1. θ-TaN(0001), with a full layer of NH in the places of the next N, band of the antisymmetric Ta-N stretch of NH bonded to three Ta (the lower in wavenumber of 2 such; 17 modes per cell), 0.9 nm² cell: PBEsol (remark: not checked against measurements; this method's intensities are noisy here, and weak ones by twofold or more; an idealized termination; less sure, as it couples to atoms that were held) infrared intensity (per cell, field normal to the surface) 0.2 km/mol
2. the reaction CH3CHCH* → CH2CHCH* + H* on Ir(100): harmonic transition-state theory on r2SCAN+rVV10//rev-vdW-DF2 (remark: the same calculation in rev-vdW-DF2 missed its lab check on barriers) log10 of the forward rate constant in s⁻¹ (200 °C) 8.5, log10 of the forward rate constant in s⁻¹ (300 °C) 9.2, log10 of the forward rate constant in s⁻¹ (400 °C) 9.6, log10 of the backward rate constant in s⁻¹ (300 °C, per site at unit coverages) 2.1
3. [Fe(C$_{2}$H$_{7}$O$_{7}$P$_{2}$)(H$_{2}$O)$_{5}$]+ in aqueous media, octahedral, quintet, ligand bound by 1 phosphoryl O, protonated at alcohol O and phosphoryl O ×3; ligand, in any protonation state: 1-hydroxyethane-1,1-diphosphonate: B3LYP-D4/C-PCM with no outer waters O-H bond length of the most positive H 0.974 Å, zero-point energy 637.2 kJ/mol, coordination number of Fe 6
4. BCl$_{3}$ on NH$_{2}$/H-terminated GaN(10-10), one NH$_{2}$ per top Ga and one H per top N, undissociated, 1.01 molecules/nm²: rev-vdW-DF2//r2SCAN+rVV10 (remark: not checked against measurements) adsorption energy (negative if bound) -1.76 eV
5. amorphous gallium zinc oxide with an atomic Ga:Zn ratio of 1:5, O atom (bonded to 4 Zn at 1.87 to 1.96 Å), quenched structure 6, no defects: LAK on r2SCAN geometries (remark: such values missed their lab check; a learned potential made the glass) quadrupole coupling C_Q of ¹⁷O -1.47 MHz
6. O vacancy near the interface between monoclinic HfO$_{2}$(001) and amorphous SiO$_{2}$, HfO$_{2}$ on top, in the amorphous SiO$_{2}$, 0.6 Å away from interface 1: HISS (remark: one site in one model; one charge is only metastable; the same calculation in HSE06 missed its lab check) transition level above valence band of monoclinic HfO2 (-1/-2) 6.90 eV
7. the gas-phase reaction Ru(EtCp)(dmpd) + SiH(NH2)3 → RuH(EtCp) + Si(NH2)3(CH(C(CH2)(CH3))2), second reactant: a molecular model of a hydride on nitride; surface modeled: silicon nitride; dmpd: 2,4-dimethylpentadienyl: ωB97M-V//ωB97X-D3(BJ) (remark: not checked against measurements) reaction enthalpy at 298 K 282.7 kJ/mol, Gibbs energy of reaction at 100 °C and 1 bar 264.2 kJ/mol, Gibbs energy of reaction at 200 °C and 1 bar 259.7 kJ/mol, Gibbs energy of reaction at 300 °C and 1 bar 255.2 kJ/mol, Gibbs energy of reaction at 400 °C and 1 bar 250.8 kJ/mol
8. the reaction Rh(EtCp)(cod)* + H* → Rh(cod)* + EtCpH* on Rh(211), EtCpH: 1-ethylcyclopentadiene, cod: 1,5-cyclooctadiene: harmonic transition-state theory on r2SCAN+rVV10//rev-vdW-DF2 (remark: the same calculation in rev-vdW-DF2 missed its lab check on barriers; the saddle is only one stage's, and another may be higher; a lower path, on which other bonds change too, may exist; the barrier may be far too high, as the path may not begin at the reactant's lowest pose; DFT didn't follow the whole path; the slab's lower magnetic state isn't used) log10 of the backward rate constant in s⁻¹ (300 °C, per site at unit coverages) -8.2
9. a-InGaZnO$_{4}$ cooled at a rate of 3 × 10¹² K/s, Zn atom (with a share of the trapped electrons; neighbours O at 2.06 and 2.08 Å; nearest metal Zn at 2.53 Å; 1.34 Å from the defect) at an O vacancy with one H 3.4 Å away (charge -1; as H on metal; the missing O was bonded to 2 Ga and 2 Zn; the metals nearest to the vacant site are Zn at 1.3 Å, Zn at 1.6 Å, Ga at 2.3 Å, In at 2.8 Å and Ga at 3.2 Å): LAK on r2SCAN geometries (remark: such values missed their lab check; a learned potential made the glass; it may ionize in a larger cell; metals trap two of the electrons, and in HSE06 such forms are almost never as stable as charge +1; the sign means little, as η is near 1) quadrupole coupling C_Q of ⁶⁷Zn 23.5 MHz, field-gradient asymmetry η 0.96
10. wurtzite AlN (space group No. 186), B-Mg pair (B$_\text{Al}$–Mg$_\text{Al}$), charge +1, spin 1, about Cs symmetry, nucleus: B with 3 N at 1.48 to 1.53 Å, part of the defect, 2.76 Å from the atom with the most spin: DD-PBE0 on HSE06 geometries isotropic ¹¹B hyperfine coupling a 0.14 MHz, axial ¹¹B hyperfine coupling b (A∥ = a + 2b) 0.28 MHz, quadrupole coupling eQVzz/h of ¹¹B 3.63 MHz, net spin on the atom (in its Voronoi cell) 0.001 electrons
11. single Ta adatom on bare CoSi2(111), ending in a Si-Co-Si trilayer: r2SCAN+rVV10 distance to the nearest Co atom (at the easiest hop's saddle) 2.17 Å, height above the clean surface's outermost atom (at the easiest hop's saddle) 1.30 Å, Bader charge (at the easiest hop's saddle) 0.79 e, magnitude of its Hirshfeld spin moment (at the easiest hop's saddle) 0.66 μB
12. oxidative addition IrCl(CO)$_{3}$(g) + CH$_{4}$(g) → IrH(CH$_{3}$)Cl(CO)$_{3}$(g): CCSD(T)//ωB97X-D3(BJ) (remark: the same calculation in ωB97M-V missed its lab check on activation energies; its basis overbinds saddles with such heavy atoms, so the barrier is probably too low) activation enthalpy at 298 K (from separated reactants, singlet path) 141.1 kJ/mol